Computed values

Compound & Symmetry & Functional & Result \\
\hline
Eu2GeSe4 & P21 & r²SCAN+rVV10 & elastic constant (C11) 66.4 GPa; elastic constant (C12) 21.2 GPa; elastic constant (C13) 24.7 GPa; elastic constant (C22) 59.1 GPa; elastic constant (C23) 19.6 GPa; elastic constant (C33) 71.1 GPa \\
Sc2Pt2In3Ge & Cm & r2SCAN meta-GGA & elastic constant (C44) 71.2 GPa; elastic constant (C55) 52.8 GPa; elastic constant (C66) 40.9 GPa; elastic constant (C15) -1.5 GPa; elastic constant (C25) 4.5 GPa; elastic constant (C35) 2.5 GPa \\
MgPTe3 & C2/m & r²SCAN+rVV10 & elastic constant (C44) 7.1 GPa; elastic constant (C55) 7.3 GPa; elastic constant (C66) 24.8 GPa; elastic constant (C15) 1.0 GPa; elastic constant (C25) -1.1 GPa; elastic constant (C35) -0.2 GPa \\
Tb₆Br₇ & C2/m, No. 12 & r²SCAN+rVV10 & elastic constant (C46) -2.4 GPa \\